DFT results

Cl-terminated Si(001)-(2×1), band of the symmetric Si-Cl stretch of Cl bonded to Si (mixed with the Ge-Si stretch of Si bonded to three Cl and Ge; one mode per cell) at the reacting site after the step SiCl2(g) + Cl* → SiCl3* (at a surface Ge atom next to Ge), 2.4 nm² supercell; GGA-PBEsol (remark: the product may have lower forms); average length of the bonds undergoing the stretching vibration: 2.041 angstrom
β-Si3N4(10-10) with 4.5 NH2 and 4.5 NH per nm², band of the Si-N stretch of NH2 bonded to Si (3 modes per cell), 1.3 nm² cell; HSE06-D3(BJ) (remark: not checked against measurements); absolute IR intensity A per cell (E-field perpendicular to the surface): 230 km/mol
Ru [P63/mmc], randomly placed Ge atoms on Ru sites, 3.1 per 100 lattice sites; GGA-PBEsol; minimum Ge–Ge nearest-neighbor distance: 2.78 angstrom; shortest Ge–Ru distance: 2.58 angstrom; minimum Ru–Ru nearest-neighbor distance: 2.58 angstrom
reaction 13/6 [AlCl3]2(g) + ZrI4(g) + 13/2 H2(g) → ZrAl3(s) + 4/3 AlI3(g) + 13 HCl(g); r2SCAN+rVV10//rev-vdW-DF2 (remark: this method missed its lab check, putting depositions too far uphill); electronic energy change of the reaction, ΔE: 16.19 eV; free energy change of the reaction at 200 °C, 1 bar of each gas: 12.81 eV; free energy change of the reaction at 300 °C, 1 bar of each gas: 12.12 eV; free energy change of the reaction at 400 °C, 1 bar of each gas: 11.45 eV
amorphous multicomponent oxide with In, Ga and Zn cations in a mole ratio of 3:2:1, O atom (bonded to 1 In, 1 Ga and 2 Zn; to 1 Ga and 3 Zn without the defect; 2.42 Å from the defect) at an O vacancy with one H 3.5 Å away (charge -1; as H on metal; the missing O was bonded to 1 Ga and 3 Zn; the metals nearest to the vacant site are Zn at 1.5 Å, Ga at 1.7 Å, Zn at 2.0 Å, In at 3.3 Å and Ga at 3.5 Å); HSE06 on r2SCAN geometries (remark: such values missed their lab check; a learned potential made the glass; metals trap two of the electrons, and in HSE06 such forms are almost never as stable as charge +1); ¹⁷O QCC (C_Q): 2.43 MHz
amorphous In-Ga-O with In:Ga = 1:1, O atom (neighbours Ga at 1.88 Å (which has 4 O), In at 2.09 Å (6 O), In at 2.21 Å (4 O); 2.35 Å from the defect) at an O vacancy with one H 2.1 Å away (charge -1; as H on metal; the missing O was bonded to 1 In and 2 Ga; the metals nearest to the vacant site are Ga at 1.4 Å, In at 1.7 Å, Ga at 2.5 Å, Ga at 3.4 Å and Ga at 3.4 Å); r²SCAN (remark: such values missed their lab check; a learned potential made the glass; the structure isn't a minimum in HSE06; metals trap two of the electrons, and in HSE06 such forms are almost never as stable as charge +1); ¹⁷O QCC (C_Q): 3.00 MHz; electric field gradient asymmetry parameter: 0.03
(2×1)-O phase on Mo(110), with half a monolayer of O in threefold hollow sites, one impact of a neutral 50 eV Ar atom, incident at 55° from the normal, on a line that passes 1.28 Å from O 1.1 Å above the top and 1.56 Å from Mo at the top, slab at 0 K; r²SCAN (remark: not checked against measurements; one trajectory, not a mean); post-impact energy of the relaxed slab and all species leaving it, kinetic energy excluded, with respect to the original slab and the isolated projectile: 2.31 eV
clean β-Ga2O3(010) surface, intact adsorbed SiMe2(NMe2)2, adsorbate coverage of 0.73 per nm²; r2SCAN on r2SCAN+rVV10 geometries (remark: the surface is metastable, as it has a lower form; at best metastable, as a reacted form is lower); adsorption-induced vacuum level shift ΔE_vac (relative to the surface without adsorbate): -1.77 eV
the reaction cyclo[C(CH2CH3)(SiH2)CHCHCHCH]* → (EtCp)* + SiH2* on Co/Si-terminated CoSi2(110); RPBE//rev-vdW-DF2; reaction barrier measured from the adsorbed reactant: 0.57 eV
Si0.5Ge0.5(100) with OH at each dimer's Si site and H at its Ge site, arranged on alternate sides of the dimer row, band of the Si-O stretch of OH bonded to Si (mixed with the bend of OH bonded to Si; motion of the slab's own bonds; the lower in wavenumber of 2 such; 2 modes per cell) at the reacting site before the step O-H* + Hf(NMe2)4 → O-Hf(NMe2)3* + HNMe2, 1.2 nm² supercell; r2SCAN+rVV10 (remark: one random arrangement of the alloy); average length of the bonds undergoing the stretching vibration: 1.660 angstrom; Cartesian interatomic force constant along the bond: 24.4 eV/Å²; contribution of the assigned motion to the band: 56 %
α-quartz silica, K-Mg pair (K(i)–Mg(Si)), charge 0, spin 1/2, about C1 symmetry, nucleus: Si with 4 O at 1.59 to 1.66 Å, 3.65 Å from the atom with the most spin; HSE (remark: HSE06, which gave the structure, may spread the hole too far); net spin within the atom's Voronoi cell: 0.006 electrons; net s-electron spin within the atom's projector augmented-wave sphere: -0.001 electrons; l = 1 component of the spin population in the atom's PAW sphere: 0.001 electrons; d-orbital spin population in the atom's PAW sphere: 0.004 electrons
CaO:Be (rock salt, 4 Be_Ca in 16 f.u.), single stress-free SQS, space group P1, pseudocubic axes a ≤ b ≤ c, single-domain response at 0 K and constant strain; GGA-PBEsol (remark: the same calculation in r2SCAN+rVV10 missed its lab check); average total (electronic + ionic) dielectric constant: 11.7; zero-frequency relative permittivity along a: 10.7; static εr along b: 12.2; zero-frequency relative permittivity for E ∥ c: 12.1